When the sulfur–sodium complex (S_O–Na_Zn) in wurtzite zinc oxide (charge 0, spin 1/2, about C3v symmetry, nucleus: Na with 4 O at 2.13 to 2.54 Å and 1 S at 2.60 Å, part of the defect, 2.6 Å from the atom with the most spin) is calculated with r2SCAN on HSE06 geometries (remark: this charge is never the stable one; the isotropic part lacks core polarization), the a_iso(²³Na) is -7.36 MHz and the anisotropic HFCC b for Na-23 (A_parallel = a + 2b) is 2.61 MHz. We ran r2SCAN on HSE06 geometries on sodium at a substitutional site (Na_C) in diamond (carbon) (charge -2, spin 1/2, about C3v symmetry, nucleus: Na with 12 C at 1.86 to 2.57 Å, part of the defect, 1.86 Å from the atom with the most spin) (remark: the isotropic part lacks core polarization) and found that its a_iso(²³Na) is -10.3 MHz and its anisotropic HFCC b for Na-23 (A_parallel = a + 2b) is 37.4 MHz.